the reaction CCHCHO* + O* → CCHCO* + OH* on Ru(0001); harmonic transition-state theory on optB88-vdW//rev-vdW-DF2 (remark: the same calculation in rev-vdW-DF2 missed its lab check on barriers); log10 of the forward rate constant in site⁻¹ s⁻¹ at 200 °C and unit coverages -4.9; log10 of the forward rate constant in site⁻¹ s⁻¹ at 300 °C and unit coverages -1.8; log10 of the forward rate constant in site⁻¹ s⁻¹ at 400 °C and unit coverages 0.3; 300 °C reverse rate constant per site at unit coverages, log10(k/s⁻¹) 3.3
amorphous HfO2 with 6.7×10¹⁴ OH/cm², reaction O-H* + Ru(cymene)(chd) → O-Ru(cymene)(chd·H)* (Ru(cymene)(chd) = (1,3-cyclohexadiene)(p-cymene)ruthenium), 1.19 nm² slab cell, gas phase at 10 Pa; transition-state theory on rev-vdW-DF2//r2SCAN+rVV10 (remark: this method missed its lab check on sticking probabilities; a lower path may exist; one patch of a glass that a learned potential made); Arrhenius activation energy of the reaction from the adsorbed state at 250 °C 0.99 eV; log10 of the rate constant from the adsorbed state in s⁻¹ at 250 °C 2.4; log k_b (base 10, backward reaction, s⁻¹) at 250 °C 8.1; log10 of the site-normalized forward reaction rate in s⁻¹ at 250 °C, treating the reaction as irreversible -1.9
clean, 2×1-reconstructed (001) face of silicon, band of the antisymmetric Si-C stretch of C bonded to four Si (mixed with the motion of the slab's own bonds; twist of SiH2 bonded to C and Si; one mode per cell) at the reacting site after the step Si2H6(g) → Si2H5* + H* (at the two atoms of one dimer (bare Si and bare C)), cell area 2.4 nm²; r2SCAN+rVV10 (remark: the product may have lower forms; less sure, as it couples to atoms that were held); harmonic frequency ω 636 cm-1
the gas-phase reaction AgCl(NCMe) → AgCl + MeCN, NCMe: acetonitrile; a collision-limit estimate on CCSD(T)//PBE0-D3(BJ) (remark: not checked against measurements); upper-limit estimate of log10(k_∞ / s⁻¹) at T = 200 °C 4.3; upper-limit estimate of log10(k_∞ / s⁻¹) at T = 300 °C 6.6; upper-limit estimate of log10(k_∞ / s⁻¹) at T = 400 °C 8.2
wurtzite ZnO with 25% Be on the cation sublattice, zero external stress, random alloy modelled by one Zn36Be12O48 SQS, no domain walls; r2SCAN+rVV10; elastic constant C33 without internal-strain relaxation 351 GPa
beta-trisilicon tetranitride, complex of an O atom occupying a N lattice site and a missing Si atom (ON–VSi), ground-state configuration in each charge state; r²SCAN (remark: not checked against measurements); lowest principal value of the defect elastic dipole, q = -3, Fermi energy at the valence-band maximum (expansion positive) -0.2 eV; elastic dipole P_mid (intermediate eigenvalue, positive for outward expansion of the crystal), charge -3, E_F = VBM 9.5 eV; largest principal elastic dipole component, q = -3, Fermi level referenced to and set at the VBM (positive sign for lattice dilation) 11.1 eV
C11b MoSi2(110) homojunction with an interfacial chlorine coverage of 11.3 atoms/nm², written bottom/top, parallel close-packed rows; r²SCAN (remark: an idealized interface); net areal charge of the Cl from Bader (QTAIM) partitioning -7.5 e/nm²
dehydrated a-SiO2 surface carrying free OH groups (1.4 per nm²) alongside strained, exposed Si atoms, surface Si atom (bonded to 4 O, and to Cl of the adsorbate; 1.5 Å below the adsorbate-free surface's top heavy atom) beside intact adsorbed AlMe2Cl, at a coverage of 0.69/nm²; r2SCAN+rVV10 (remark: one small patch, and a learned potential made the glass; the surface is metastable, as it has a lower form; at best metastable, as a reacted form is lower); min. Si-O bond distance 1.65 Å; length of the longest silicon–oxygen bond 2.05 Å; surface–adsorbate Si–Cl bond length 2.19 Å
gaseous C2HF5, name: pentafluoroethane; ωB97M-V//ωB97X-D3(BJ); proportion of F 2p character in the vertically ionised molecular orbital 63 %; proportion of C 2p character in the vertically ionised molecular orbital 21 %; proportion of H 1s character in the vertically ionised molecular orbital 9 %; root-mean-square radius of the orbital emptied on vertical ionisation 1.6 Å
gaseous Ni(O)H⁺, triplet, rearranged, cation of: hydridooxonickel; r2SCAN-D4//ωB97X-D3(BJ) (remark: the singlet is spin-contaminated, so the true gap is probably about twice this); relative electronic energy of the singlet (triplet = 0) 0.46 eV
Al(CH3)3I* → Al(CH3)3* + I* on the Al-terminated Al3Ti(110) surface; r2SCAN+rVV10//rev-vdW-DF2 (remark: the same calculation in rev-vdW-DF2 missed its lab check; only an estimate, as no saddle converged); forward activation barrier from the adsorbed reactant 0.18 eV
gas-phase dissociative electron attachment e⁻ + SiH3(dmae) → SiH2(dmae) + H⁻, dmae: 2-dimethylaminoethoxo; B2GP-PLYP-D3(BJ)//ωB97X-D3(BJ) (remark: not checked against measurements); thermodynamic threshold (T = 0 K) 3.24 eV
the gas-phase dissociative ionization e⁻ + CF3COF → CF3⁺ + FCO + 2 e⁻, parent molecule: trifluoroacetyl fluoride; B2GP-PLYP-D3(BJ)//ωB97X-D3(BJ) (remark: this method's mean absolute error is over its lab check's limit); thermodynamic threshold (T = 0 K) 12.78 eV
bare Mo(110), reaction Hf(NMe2)4 → C8H23HfN4* + H* (by C-H scission; Hf(NMe2)4 = tetrakis(dimethylamido)hafnium) at a full inhibitor layer of butanal (bound by butanal → C4H7O* + ½ H2; 5.9 per nm²), 1.54 nm² cell; r2SCAN+rVV10; Bader charge on the reacting Mo atom in the transition state 0.10 e; Bader charge on the reacting C atom in the transition state 0.49 e; Bader charge on the reacting H atom in the transition state -0.30 e
gaseous CH2FBr, name: bromofluoromethane; r2SCAN-D4//ωB97X-D3(BJ) (remark: not checked against measurements); adiabatic electron affinity for forming the anion as weakly bound fragments 0.78 eV; negative-ion vertical detachment energy (ion made up of loosely held fragments) 3.37 eV
Cu2O(100) with 5.6 bridging OH per nm² (a model of copper's native oxide), reaction WCl5 → WCl4* + Cl* (with one of the surface's O pulled off it and onto the W, so that the unit has no bond to the surface), 1.43 nm² cell; HSE06-D3(BJ)//r2SCAN+rVV10 (remark: r2SCAN+rVV10 missed its lab check on barriers; a lower path may exist; a lower, reacted state exists; an electron probably moves on adsorption; includes a rearrangement of the surface; its electronic state is in doubt); activation energy from the adsorbed state 0.35 eV
gaseous Zr(vinyl)Cl3, name: trichloro(vinyl)zirconium; ωB97M-V//ωB97X-D3(BJ); proportion of C 2p character in the vertically ionised molecular orbital 52 %; proportion of Zr 4d character in the vertically ionised molecular orbital 14 %; proportion of Cl 3p character in the vertically ionised molecular orbital 13 %; proportion of H 1s character in the vertically ionised molecular orbital 11 %; proportion of C 2s character in the vertically ionised molecular orbital 4 %; root-mean-square radius of the orbital emptied on vertical ionisation 1.8 Å
one Rh atom on free-standing monolayer 1T-SnS2 with two S vacancies, one in each face and as close as they can be; HSE06+rVV10 on r2SCAN+rVV10 geometries (remark: not checked against measurements); ΔE‡ for passage through the sheet, relative to the landing site 2.29 eV
OH-terminated m-ZrO2(-111) (4.5 bridging OH nm⁻²), Cl atom (in Cl3Hf; bonded to Hf, and to Zr of the surface; accepting an H bond from O) of the adsorbed product of the step O-H* + HfCl4 → O-HfCl3* + HCl, at a coverage of 0.75/nm²; HSE06 ΔSCF on r2SCAN+rVV10 geometries (remark: its lab check passed, but had no case like this; the product may have lower forms); Cl 2p3/2 binding energy (referenced to the vacuum level of the adsorbate-free surface, calibrated to one measured line) 203.48 eV
Sn substituting for Si at the (110) twin boundary in MnP-type NiSi, one solute atom per 0.68 nm²; r²SCAN (remark: not checked against measurements; the fracture surfaces are metastable); Rice-Wang change in cleavage work per impurity atom (negative when embrittling), impurity left in place on cleavage -1.39 eV; segregation-induced change in ideal work of fracture per unit area, solute staying at its as-cleaved site -0.33 J m⁻²; free surface segregation energy E_seg (bulk NiSi substitutional reference, solute not moved from its as-cleaved site, exothermic negative) -1.51 eV
amorphous mixed oxide of indium, gallium and zinc in the atomic proportions 4:1:1, O atom (bonded to 3 In and 1 Ga; 3.36 Å from the defect) at interstitial H (charge -1; as a hydroxyl; nearest metals In at 2.4 Å, In at 2.5 Å, In at 2.8 Å, In at 2.9 Å and In at 2.9 Å); HSE06 on r2SCAN geometries (remark: such values missed their lab check; a learned potential made the glass; it may ionize in a larger cell; metals trap two of the electrons, and in HSE06 such forms are almost never as stable as charge +1; includes a lasting rearrangement of the glass); oxygen-17 quadrupolar coupling C_Q 1.25 MHz
wurtzite AlN with 8.33% B on the cation sublattice, (0001) growth plane, -3% biaxial strain, disorder represented by a single quasi-random Al44B4N48 supercell; r²SCAN (remark: not checked against measurements); lattice parameter a 2.973 Å; lattice constant c 4.991 Å
gaseous Ir(hfac)(CO)2, 10 Pa in 100 Pa of N2, hfac: hexafluoroacetylacetonate; unimolecular rate theory on ωB97M(2)//PBE0-D3(BJ) (remark: the same calculation in ωB97M-V missed its lab check on main-group rates); log10 of the upper limit to the total single-step unimolecular decomposition rate in s⁻¹ at 100 °C -22.1; log10 of the upper limit to the total single-step unimolecular decomposition rate in s⁻¹ at 200 °C -13.8; log10 of the upper limit to the total single-step unimolecular decomposition rate in s⁻¹ at 300 °C -8.2; log10 of the upper limit to the total single-step unimolecular decomposition rate in s⁻¹ at 400 °C -4.3; conservative (lower-bound) decomposition temperature, total one-step unimolecular rate of 0.01 s⁻¹ 475 °C
bare Pt(111), reaction RuCp2 → C10H9Ru* + H* (by C-H scission; RuCp2 = bis(cyclopentadienyl)ruthenium), 1.07 nm² cell, gas at 10 Pa; transition-state theory on optB88-vdW//r2SCAN+rVV10 (remark: r2SCAN+rVV10 missed its lab check on sticking probabilities; a higher saddle may lie on the way; assumes that the H is carried off; crowded by its periodic images; its electronic state is in doubt; the adsorbed molecule has a nearly broken bond; with estimated vibrations); log10 of net reaction events per site per second at 150 °C, disregarding competing reactions 2.1; log10 of net reaction events per site per second at 250 °C, disregarding competing reactions 4.0; log10 of net reaction events per site per second at 350 °C, disregarding competing reactions 4.1; log10 of net reaction events per site per second at 450 °C, disregarding competing reactions 4.1
Ir(CH2CHCH2)(CO)* → Ir(CH2CHCH2)* + CO* on Si-terminated IrSi(011) (lattice parameters b < a < c); RPBE//rev-vdW-DF2 (remark: this method puts whole depositions too far uphill); reaction energy E_rxn, non-interacting separate adsorbates 0.15 eV
low-density amorphous InGaZnO4 (5.24 g/cm³), O atom (bonded to 1 In, 2 Ga and 1 Zn; to 1 In, 1 Ga and 1 Zn without the defect; 3.36 Å from the defect) at an O vacancy holding one H (charge -1; as H on metal; the missing O was bonded to 1 In, 2 Ga and 1 Zn; nearest metals Zn at 1.6 Å, In at 2.0 Å, Ga at 2.3 Å, In at 3.2 Å and Ga at 3.4 Å); r²SCAN (remark: not checked against measurements; a learned potential made the glass; it may ionize in a larger cell; metals trap two of the electrons, and in HSE06 such forms are almost never as stable as charge +1; without the cell's charged background, about 0.2 eV higher per unit of positive charge; with the core hole its sign may differ); ΔE_B(O 1s, initial state) with respect to the pristine-film O average -0.07 eV; initial-state O 1s core-level shift (CLS) from the same atom's binding energy in the pristine structure 0.61 eV
an isolated pair of neutral Li and Y atoms, lowest electronic state found, relative to the separate atoms; scalar-relativistic ωB97M-V (remark: not checked against measurements); interatomic potential at 0.1 Å 8118.5 eV; interatomic potential at 0.125 Å 5621.6 eV; interatomic potential at 0.15 Å 4068.4 eV; interatomic potential at 0.2 Å 2353.3 eV; interatomic potential at 0.25 Å 1513.8 eV; interatomic potential at 0.3 Å 1048.7 eV
NO* on Si-terminated Mo3Si(110); rev-vdW-DF2 (remark: this method missed its lab check on binding energies); ΔG_ads (harmonic approximation, 200 °C, 10 Pa) -1.15 eV; ΔG_ads (harmonic approximation, 300 °C, 10 Pa) -0.92 eV; ΔG_ads (harmonic approximation, 400 °C, 10 Pa) -0.68 eV
the gas-phase reaction Zn(OMe)2 + H2O → Zn(OH)(OMe) + MeOH; CCSD(T)//PBE0-D3(BJ) (remark: not checked against measurements; the saddle lies below the separated products; the reactants first form a complex; the barrier from the reactants' complex may be much higher); enthalpy of activation at 298 K (one step, relative to separated reactants) -29.0 kJ mol⁻¹
gaseous BMeCl2⁻, doublet, anion of: dichloro(methyl)borane; ωB97X-D3(BJ) (remark: the ion is at best metastable); Hirshfeld atomic charge of B -0.14 e; methyl ligand charge (Hirshfeld) -0.26 e; per-atom Cl Hirshfeld charge -0.30 e; Hirshfeld spin on B 0.67; CH3 spin population (Hirshfeld) 0.12; Hirshfeld spin population on each Cl atom 0.10
first intermediate in the aqueous cleavage of the Ge-O bond of Ge(OH)3-OSi(OH)3 (a cluster model of SiGe's oxide) by water, 3 further explicit waters, in pure water, associative path; at this point: adduct; ωB97M-V/SMD//B3LYP-D4; Wiberg bond index (WBI) for the Ge-O bond to the departing group 0.61; net atomic charge of the germanium centre from intrinsic atomic orbitals 1.74 e; charge of the departing O atom in the intrinsic atomic orbital basis -1.01 e
gas-phase dissociation Zn(allyl)Cl⁻ → Zn(allyl)⁻ + Cl; ωB97M-V//ωB97X-D3(BJ) (remark: not checked against measurements); E_diss at 0 K 3.86 eV